We ran PBEsol on the band of the bend of OH bonded to Si (mixed with the Si-O stretch of OH bonded to Si; 3 modes per cell) at the reacting site after the step Al-O-H* + HfCl4 → Al-O-HfCl3* + HCl (earlier: AlMe3 monomer binds at O-H and loses Me as CH4, then H2O replaces the grafted group's Me with OH, releasing CH4 (twice)) on alpha-cristobalite SiO2 (101) surface carrying 4.9 × 10¹⁴ single silanols/cm² (cell covering 1.6 square nanometres) (remark: such values missed their lab check in r2SCAN+rVV10; the product may have lower forms) and found that its mean harmonic wavenumber weighted by IR intensity is 882 1/cm.